Simulation summary

When a (010) film of AgNbRb2S4 (~14 Å thick, outermost S replaced by Te) is calculated with GGA-PBEsol, the electron affinity is 3.56 eV.
When the CdS2Se3Zn4(100) surface (space group Imm2) (film 5.9 angstroms in thickness) is calculated with r²SCAN, the electron affinity is 3.62 eV.